Computed values

Task: estimate the DFT (PBEsol) result for A-type Lu2O3 [P-3m1].
Answer: electron effective mass 0.39 m0

When AgInSe2 (R-3m) is measured, a = 3.947, c = 19.884 Å (α-NaFeO2 type, 300 K, metastable high-pressure phase at 1 bar). When AgInSe2 (chalcopyrite, I-42d) is measured, the density is 5.81 g/cm³ (X-ray).
Task: estimate the DFT (PBEsol) result for silver indium diselenide (AgInSe$_{2}$) [R$\bar{3}$m].
Answer: lattice parameter a 3.940 Å, lattice parameter c 19.33 Å, ρ 7.296 g cm⁻³, average nearest-neighbor distance 2.785 Å and Se–neighbour distance averaged over the 6 closest atoms 2.787 Å

Task: estimate the r2SCAN+SOC result for CuAuSn [I4/mmm].
Answer: density of states within about 0.4 eV of the Fermi energy 0.295 states/eV per atom

In experiments on AgBi (phase not stated), the band gap is 0 eV (a metal, no gap).
Q: What does r2SCAN meta-GGA give for AgBi [Pmma]?
A: The computed electronic band gap is 0.00 eV.

Q: What does PBEsol+DMFT give for MnFeCoGa [Pmm2] (2 + 2 superlattice)?
A: The largest persistent d-electron local moment in the paramagnet is 3.260 μB and the maximum short-time (τ = 0) d-shell moment is 3.486 μB.

Task: estimate the revTPSS result for ScTiCuAl$_{3}$ [P3m1] (1/1 superlattice).
Answer: density of states within about 0.4 eV of the Fermi energy 0.543 states/eV per atom

Task: estimate the r2SCAN meta-GGA result for Ta$_{5}$VPdAu [Pmm2] (3/3 superlattice).
Answer: density of states within about 0.4 eV of the Fermi energy 0.871 states/eV per atom, near-E$_{F}$ spin polarization 15.83 % and maximum local spin moment 1.421 μB

Q: What does r2SCAN meta-GGA give for Y$_{4}$AlGaSn$_{4}$ [Pmmm] (1/1 superlattice)?
A: The ρ is 6.036 g cm⁻³, the average nearest-neighbor distance is 2.973 Å, the lattice parameter a is 4.202 Å, the length of lattice vector b is 6.771 Å, the lattice parameter c is 8.964 Å and the Ga–neighbour distance averaged over the 8 closest atoms is 3.059 Å.

Q: What does r2SCAN meta-GGA give for LiBaCaCuO$_{4}$ [Pmmm] (1/1 superlattice)?
A: The formation energy is -2.12 eV atom⁻¹.

Experimentally, Ti2Rh (I4/mmm) has a = 3.078, c = 9.882 Å (MoSi2 type). Experimentally, Ti2Rh (phase not stated) has a density of 6.76 g/cm³.
Task: estimate the r2SCAN meta-GGA result for Ti$_{2}$Rh [I4/mmm].
Answer: lattice parameter a 3.052 Å, lattice parameter c 9.817 Å, ρ 7.214 g cm⁻³, average nearest-neighbor distance 2.678 Å and Rh–neighbour distance averaged over the 8 closest atoms 2.678 Å

In experiments on NbSe2 (2H, P63/mmc), the band gap is 0 eV (a metal, no gap).
Task: estimate the DFT-LDA result for 3R-niobium diselenide.
Answer: computed electronic band gap 0.00 eV

Q: What does MACE-MPA-0 (machine-learned potential) give for NiSnSb$_{2}$ [P3m1]?
A: The formation energy is 0.07 eV atom⁻¹.

Task: estimate the DFT (PBEsol) result for Hg$_{4}$SrBiAs [R3m] (1/1 superlattice).
Answer: density of states within about 0.4 eV of the Fermi energy 0.336 states/eV per atom

Task: estimate the RPA@r2SCAN result for TiVB2 [Pmc21] (2 + 2 superlattice).
Answer: formation energy -0.84 eV atom⁻¹

Task: estimate the EV93 result for YCoBi2 [P4/nmm].
Answer: density of states within about 0.4 eV of the Fermi energy 0.565 states/eV per atom, near-E$_{F}$ spin polarization -7.58 % and maximum local spin moment 1.020 μB

Task: estimate the r2SCAN meta-GGA result for CuNi [P-3m1] (4 + 4 superlattice).
Answer: density of states within about 0.4 eV of the Fermi energy 0.873 states/eV per atom, near-E$_{F}$ spin polarization -64.44 % and maximum local spin moment 0.762 μB

Task: estimate the WC result for Ca$_{4}$CdSn$_{2}$ [R$\bar{3}$m].
Answer: formation energy -0.64 eV atom⁻¹

Task: estimate the r2SCAN meta-GGA result for Fe3Ir4Cu [P4/mmm] (remark: not the ground state).
Answer: density of states within about 0.4 eV of the Fermi energy 1.030 states/eV per atom, near-E$_{F}$ spin polarization 10.40 % and maximum local spin moment 3.111 μB

Task: estimate the vdW-DF3-opt1 result for Zr$_{2}$TaAu [P4/mmm] (remark: doubtful: it includes the strain energy of another functional's geometry).
Answer: formation energy -0.27 eV atom⁻¹

In the lab, TaN (phase not stated) shows a formation enthalpy of -252.3 kJ/mol, or -1.307 eV/atom (298 K).
Q: What does WC give for TaN [P63/mmc] (remark: doubtful: it includes the strain energy of another functional's geometry)?
A: The formation energy is -1.25 eV atom⁻¹.

Task: estimate the r2SCAN+D3(BJ) result for NbVSe$_{4}$ [R3m] (2/2 superlattice).
Answer: net magnetic moment μ 0.25 Bohr magnetons per atom

Task: estimate the rMS-RPBEl result for HfVSe$_{2}$S$_{2}$ [P$\bar{3}$m1] (2/2 superlattice) (remark: doubtful: it includes the strain energy of another functional's geometry).
Answer: formation energy -0.93 eV atom⁻¹

Task: estimate the r2SCAN meta-GGA result for Hf$_{2}$Zr$_{4}$Pt$_{3}$Rh$_{3}$ [Pmmn] (2/2 superlattice).
Answer: density of states within about 0.4 eV of the Fermi energy 0.469 states/eV per atom

Task: estimate the PET-OMat-S (machine-learned potential) result for TiFe2Ga [P4/mmm].
Answer: formation energy -0.29 eV atom⁻¹

Q: What does WC give for Co$_{2}$Al$_{2}$SiGe [P4/nmm] (2/2 superlattice) (remark: doubtful: it includes the strain energy of another functional's geometry)?
A: The formation energy is -0.43 eV atom⁻¹.

Q: What does PBEsol+SOC give for zircon dysprosium vanadate?
A: The net magnetic moment μ is 0.82 Bohr magnetons per atom.

Task: estimate the BEEF-vdW result for Mn$_{6}$CoNi [P$\bar{6}$m2] (1/1 superlattice).
Answer: density of states within about 0.4 eV of the Fermi energy 1.371 states/eV per atom, near-E$_{F}$ spin polarization 1.35 % and maximum local spin moment 0.287 μB

Q: What does r2SCAN meta-GGA give for PdAuSn$_{8}$ [P2/c] (2/2 superlattice)?
A: The formation energy is -0.06 eV atom⁻¹.

Task: estimate the DFT-LDA result for ZrCu [Cmmm] (remark: doubtful: it includes the strain energy of another functional's geometry).
Answer: formation energy -0.12 eV atom⁻¹

Q: What does SevenNet-l3i5 (machine-learned potential) give for Pt2Ni [I4/mmm]?
A: The cell volume per atom is 13.7 Å3/atom.

Q: What does TASK give for a two-dimensional (2D) nanosheet of NbS$_{2}$H (parallel bilayer, S-on-S stacking)?
A: The computed smallest direct gap is 3.151 eV.

Q: What does SCAN+rVV10 give for Ag$_{2}$AlInSe$_{4}$ [P2$_{1}$] (2/2 superlattice)?
A: The density of states within about 0.4 eV of the Fermi energy is 0.060 states/eV per atom.